Within PBEsol on r2SCAN geometries, dissolved Li in TiC (Fm-3m) (rich limits set by the pure elements or spontaneous vacancies, ignoring other compounds) (remark: not checked against measurements) is found to have a Q_int (equilibrium, Ti-rich, from the most stable site) of 1.55 eV and a Q_int (equilibrium, C-rich, from the most stable site) of 1.55 eV.
Within optB86b-vdW on r2SCAN geometries, dissolved Na in VN (P-6m2) (rich limits set by the pure elements or spontaneous vacancies, ignoring other compounds) (remark: not checked against measurements; a structure wasn't relaxed in its final electronic state; this route is in doubt) is found to have a Q_int (equilibrium, V-rich, from the most stable site) of 6.57 eV and a Q_int (equilibrium, N-rich, from the most stable site) of 9.30 eV.
Dissolved Rh in TiSi2 (Cmcm) (rich limits set by the pure elements or spontaneous vacancies, ignoring other compounds) was studied in optB86b-vdW on r2SCAN geometries (remark: not checked against measurements), where its Q_int (equilibrium, Ti-rich, from the most stable site) equals 5.07 eV and its Q_int (equilibrium, Si-rich, from the most stable site) equals 4.22 eV.
Dissolved Os in TaN (P-62m) (rich limits set by the pure elements or spontaneous vacancies, ignoring other compounds) was studied in PBEsol on r2SCAN geometries (remark: not checked against measurements; may not be converged with the cell's size; this route is in doubt), where its Q_int (equilibrium, Ta-rich, from the most stable site) equals 7.23 eV and its Q_int (equilibrium, N-rich, from the most stable site) equals 9.92 eV.